Cd2Zn3Te5 (I-4m2) by PET-OMat-S (machine-learned potential) -> C44 24.88 GPa, polycrystalline Poisson's ratio ν (Hill average) 0.300, speed of sound (longitudinal, polycrystalline) 3.403 km s⁻¹, polycrystalline transverse sound velocity 1.820 km s⁻¹, Debye temperature from elastic wave velocities 190.3 K
WTa5Ti2 (P-4m2) by EAM (force field) -> C44 38.08 GPa, polycrystalline Poisson's ratio ν (Hill average) 0.338, speed of sound (longitudinal, polycrystalline) 4.246 km s⁻¹, polycrystalline transverse sound velocity 2.103 km s⁻¹, Debye temperature from elastic wave velocities 268.1 K
Sc2CuAl3 (P3m1) by PET-OMAD-S (machine-learned potential) -> C44 67.44 GPa, polycrystalline Poisson's ratio ν (Hill average) 0.221, speed of sound (longitudinal, polycrystalline) 6.464 km s⁻¹, polycrystalline transverse sound velocity 3.870 km s⁻¹, Debye temperature from elastic wave velocities 491.8 K
Mg2Hg2STe3 (P3m1) by GGA-PBEsol -> C44 10.08 GPa, polycrystalline Poisson's ratio ν (Hill average) 0.372, speed of sound (longitudinal, polycrystalline) 3.150 km s⁻¹, polycrystalline transverse sound velocity 1.424 km s⁻¹, Debye temperature from elastic wave velocities 151.6 K
Hg2ZnSeTe2 (P3m1) by MACE-MPA-0 (machine-learned potential) -> C44 13.22 GPa, polycrystalline Poisson's ratio ν (Hill average) 0.333, speed of sound (longitudinal, polycrystalline) 2.933 km s⁻¹, polycrystalline transverse sound velocity 1.469 km s⁻¹, Debye temperature from elastic wave velocities 153.7 K
Sr2Ag2PSb (P-6m2) by MACE-MPA-0 (machine-learned potential) -> C44 27.61 GPa, polycrystalline Poisson's ratio ν (Hill average) 0.265, speed of sound (longitudinal, polycrystalline) 3.804 km s⁻¹, polycrystalline transverse sound velocity 2.151 km s⁻¹, Debye temperature from elastic wave velocities 239.8 K
FeCo9Ni2 (P3m1) by PET-OMat-S (machine-learned potential) -> C44 69.12 GPa, polycrystalline Poisson's ratio ν (Hill average) 0.267, speed of sound (longitudinal, polycrystalline) 5.460 km s⁻¹, polycrystalline transverse sound velocity 3.079 km s⁻¹, Debye temperature from elastic wave velocities 460.4 K
MgHg5S2Te4 (P3m1) by GGA-PBEsol -> C44 10.89 GPa, polycrystalline Poisson's ratio ν (Hill average) 0.364, speed of sound (longitudinal, polycrystalline) 2.943 km s⁻¹, polycrystalline transverse sound velocity 1.359 km s⁻¹, Debye temperature from elastic wave velocities 144.8 K
V3Cr2 (R-3m) by SevenNet-l3i5 (machine-learned potential) -> C44 44.46 GPa, polycrystalline Poisson's ratio ν (Hill average) 0.404, speed of sound (longitudinal, polycrystalline) 6.380 km s⁻¹, polycrystalline transverse sound velocity 2.564 km s⁻¹, Debye temperature from elastic wave velocities 371.7 K
CsSbTe2 (R3m) by PET-OMat-S (machine-learned potential) -> C44 13.67 GPa, polycrystalline Poisson's ratio ν (Hill average) 0.286, speed of sound (longitudinal, polycrystalline) 2.675 km s⁻¹, polycrystalline transverse sound velocity 1.465 km s⁻¹, Debye temperature from elastic wave velocities 141.4 K
H4MnBi3NS6 (R3) by GGA-PBEsol -> C44 22.92 GPa, maximum local spin moment 4.266 Bohr magnetons, polycrystalline Poisson's ratio ν (Hill average) 0.261, speed of sound (longitudinal, polycrystalline) 3.044 km s⁻¹, polycrystalline transverse sound velocity 1.732 km s⁻¹, Debye temperature from elastic wave velocities 216.5 K
Zn2Cd3S3Te2 (R3m) by GGA-PBEsol -> C44 16.09 GPa, polycrystalline Poisson's ratio ν (Hill average) 0.346, speed of sound (longitudinal, polycrystalline) 3.893 km s⁻¹, polycrystalline transverse sound velocity 1.887 km s⁻¹, Debye temperature from elastic wave velocities 213.3 K
MgGeSe2 (P4/mmm) by vdW-DF-cx -> C44 30.25 GPa, polycrystalline Poisson's ratio ν (Hill average) 0.228, speed of sound (longitudinal, polycrystalline) 5.063 km s⁻¹, polycrystalline transverse sound velocity 3.007 km s⁻¹, Debye temperature from elastic wave velocities 354.1 K
BaZnBiH (P3m1), on the lattice of SrZnBiH by PET-OMat-S (machine-learned potential) -> C44 37.07 GPa, polycrystalline Poisson's ratio ν (Hill average) 0.255, speed of sound (longitudinal, polycrystalline) 3.559 km s⁻¹, polycrystalline transverse sound velocity 2.040 km s⁻¹, Debye temperature from elastic wave velocities 237.0 K
PtCu3Al6 (P3m1) by SevenNet-0 (machine-learned potential) -> C44 20.65 GPa, polycrystalline Poisson's ratio ν (Hill average) 0.415, speed of sound (longitudinal, polycrystalline) 4.939 km s⁻¹, polycrystalline transverse sound velocity 1.885 km s⁻¹, Debye temperature from elastic wave velocities 256.4 K
NaGeBiTe3 (P3m1) by PET-OMat-S (machine-learned potential) -> C44 14.91 GPa, polycrystalline Poisson's ratio ν (Hill average) 0.290, speed of sound (longitudinal, polycrystalline) 2.916 km s⁻¹, polycrystalline transverse sound velocity 1.586 km s⁻¹, Debye temperature from elastic wave velocities 166.4 K